First-principles data

With r²SCAN, we obtain for tetragonal Hf$_{2}$ZrTaN [No. 123] a reflectance at 450 nm of 49 %, a reflectance at 550 nm of 55 %, a reflectance at 633 nm of 55 % and a reflectance at 650 nm of 56 %.
Calculations on monoclinic BiInTe$_{3}$ [No. 11] with r2SCAN+rVV10 yield an energy above hull (E$_{hull}$) of 109 meV atom⁻¹, a cohesive energy of the solid of 2.78 eV atom⁻¹, a mass per unit volume of 6.01 g/cm3 and an E$_{form}$ (SOC) of -0.193 eV atom⁻¹.
Calculations on Zr2Ni6Cu [C2/m] with r²SCAN yield a ρλ along the worst axis of 16.7 ×10⁻¹⁶ Ω m².
With r²SCAN, we obtain for tetragonal AgBiMo$_{2}$O$_{8}$ [No. 82] a ∂E$_{g}$/∂p of -30.3 meV/GPa, a computed dE_g/d ln V of 2.71 eV, a computed dE_g^dir/d ln V of 2.14 eV and an inverse volume compressibility of 89.3 GPa.
Calculations on triclinic Ag$_{3}$RuO$_{4}$ [No. 2] with r²SCAN yield an effective mass of holes at an angle of 6° to [011] of 13 mₑ and an effective mass of holes at 7° to the bc-plane normal of 44 mₑ.
With r²SCAN, we obtain for monoclinic Y$_{4}$Ga$_{2}$Sn$_{5}$ [No. 10] an unscreened Drude plasma frequency ħω_p of 3.58 eV, a minimum unscreened ħω_p over polarizations of 2.94 eV, an energy of the lowest plasmon mode of 13.71 eV, a plasmonic quality factor −ε$_{1}$/ε$_{2}$ at 633 nm of 0.03, an absorptance averaged over the solar spectrum in the opaque limit of 42 % and a luminous transmittance of a 10 nm thick film of 19 %.
Calculations on orthorhombic ZrSn$_{2}$Se$_{4}$ [No. 55] with r2SCAN+rVV10 yield an effective mass of electrons along the crystallographic c axis of 0.25 mₑ, an effective mass of electrons along the crystallographic a axis of 3.9 mₑ and an electron effective mass m$_{e}$* along the b direction of 9.5 mₑ.
Calculations on V4SiAs2 [I4/mcm] with r²SCAN yield a V 3d projected DOS at the Fermi level (states/eV per V atom) of 0.87, a Si 3p projected DOS at the Fermi level (states/eV per Si atom) of 0.10, an As 4s projected DOS at the Fermi level (states/eV per As atom) of 0.016 and an As 4p projected DOS at the Fermi level (states/eV per As atom) of 0.14.
Calculations on CsCaTiCl6 [C2] with r2SCAN+U+rVV10 yield a shortest Ti–Cl bond length of 2.43 angstrom, a shortest Ca–Cl bond length of 2.70 angstrom and a shortest Cs–Cl bond length of 3.42 angstrom.
Calculations on orthorhombic Ba$_{2}$Cu$_{2}$O$_{5}$ [No. 55] with r²SCAN yield a volume of 14 Å³ per atom.
With r²SCAN, we obtain for orthorhombic La$_{3}$Sn$_{5}$ [No. 63] a La 5d electron count per atom (filled states) of 2.2, an occupied La 5d band centre relative to E$_{F}$ of -2.35 eV, a La 4f electron count per atom (filled states) of 0.2, an occupied La 4f band centre relative to E$_{F}$ of -1.38 eV, a Sn 5s electron count per atom (filled states) of 1.4 and an occupied Sn 5s band centre relative to E$_{F}$ of -7.48 eV.
With r2SCAN+rVV10, we obtain for ZrTe2 [P63mc] a volume of 32 Å³ per atom.
With r2SCAN+rVV10, we obtain for CsNaPaS3 [P21/m] an onset of opposite-spin states below the top of the valence band of 2.21 eV and a CBM offset between the two spin channels of 0.35 eV.
With r²SCAN, we obtain for Cu2P3O9 [Cmcm] a shortest P–O bond length of 1.49 angstrom and a shortest Cu–O bond length of 1.99 angstrom.
With r2SCAN+U, we obtain for trigonal CsMnPuF$_{6}$ [No. 149] a formation energy of -3.4 eV atom⁻¹.
With r²SCAN, we obtain for tetragonal SrMg$_{2}$Al$_{2}$ [No. 139] a wavelength of the reflectance dip of 490 nm and a dip reflectance of 45 %.
Calculations on orthorhombic Ba$_{4}$Sr$_{2}$Ca$_{5}$ [No. 55] with r²SCAN yield a formation energy of 0.0 eV atom⁻¹.
Calculations on orthorhombic ZnFeO(AsO$_{4}$) [No. 19] with r2SCAN+U yield a volume of 13 Å³ per atom.
Calculations on orthorhombic La$_{3}$Ga$_{8}$ [No. 71] with r²SCAN yield a volume-normalised absorption cross-section of a small spherical particle in water over 400–700 nm of 13 μm²/μm³ and a volume-normalised absorption cross-section of a small spherical particle in water over 700–1350 nm of 4.1 μm²/μm³.
Calculations on monoclinic Ba$_{2}$InPbP [No. 11] with r2SCAN+rVV10 yield an unscreened plasma frequency of 0.33 eV, a r.m.s. Fermi speed of 2.63 ×10⁵ m/s, a minimum unscreened plasma frequency of 0.16 eV, an ω$_{p}$,max of 0.50 eV and a ρλ product along the best axis of 722 ×10⁻¹⁶ Ω m².
With r²SCAN, we obtain for orthorhombic LaPu$_{2}$N$_{4}$ [No. 36] a mean atoms-in-molecules (AIM) charge on La of 1.91 e, a mean atoms-in-molecules (AIM) charge on Pu of 2.05 e and a mean atoms-in-molecules (AIM) charge on N of -1.50 e.
Calculations on monoclinic Co$_{7}$Ni$_{2}$Ir [No. 12] with r²SCAN yield a Co 3d projected DOS at the Fermi level (states/eV per Co atom) of 0.91, a Ni 3d projected DOS at the Fermi level (states/eV per Ni atom) of 0.88 and an Ir 5d projected DOS at the Fermi level (states/eV per Ir atom) of 0.71.
With r²SCAN, we obtain for rhombohedral Mn$_{2}$NiCuSb$_{2}$ [No. 160] a computed band gap E$_{g}$ of 0.0 eV.
Calculations on monoclinic AuTa$_{2}$Se$_{6}$ [No. 12] with r2SCAN+rVV10 yield a 46 component of the elastic stiffness tensor in Voigt notation of -4.5 GPa.